DFT-HSE06 run on 3C-silicon carbide [F-43m, cubic], B_Si–B_Si complex, 3C polytype, charge -1, spin 1/2, about Cs symmetry, nucleus: C with 1 B at 1.79 Å and 3 Si at 1.88 Å, 2.72 Å from the atom with the most spin finished: isotropic HFCC for ¹³C = 45.3 MHz, ¹³C anisotropic hyperfine parameter b (A∥ = a + 2b) = 6.39 MHz, Voronoi spin population of the atom = 0.064 electrons, atomic s spin population ρs (PAW sphere) = 0.007 electrons, p contribution to the site's PAW-sphere spin magnetisation = 0.035 electrons
DFT-HSE06 run on carbon [Fd-3m, cubic], C_i–Be_C complex, charge -1, spin 1/2, about C1 symmetry, nucleus: C with 4 C at 1.44 to 1.57 Å, 2.26 Å from the atom with the most spin (remark: this charge is never the stable one) finished: isotropic HFCC for ¹³C = 68.1 MHz, ¹³C anisotropic hyperfine parameter b (A∥ = a + 2b) = 5.58 MHz, Voronoi spin population of the atom = 0.043 electrons, atomic s spin population ρs (PAW sphere) = 0.010 electrons, p contribution to the site's PAW-sphere spin magnetisation = 0.027 electrons